{"formula": "hydroxylated α-Al2O3(0001) (15.3 bridging OH/nm²)", "case": "surface O atom (bonded to 2 Al, and to Al of the adsorbate; accepting an H bond from O; level with the adsorbate-free surface's top heavy atom) beside the adsorbed product of the step O-H* + AlMe3 → O-AlMe2* + CH4, adsorption density 0.73 nm⁻²", "xc": "r2SCAN+rVV10", "remark": "the product may have lower forms", "shortest bond length O-Al [Å]": 1.79, "longest bond length O-Al [Å]": 1.89, "bond length O-Al (to the adsorbate) [Å]": 1.79, "hydrogen-bond length from H to its acceptor (accepted from O) [Å]": 2.16}